compound  case  functional  remark  electrons lost by Tl according to Bader charge analysis [e]  net spin moment [μ_B]
Tl interstitial in hydrogenated amorphous silicon carbonitride (a-SiCN:H, 39 at.% H)  charge +3, mean over cells' lowest sites  DFT-r2SCAN  the glass is a bond-switching model  0.77  0